Computed values

- ZrTiGe2O8 (I-4, tetragonal): r2SCAN bulk elastic modulus 222 GPa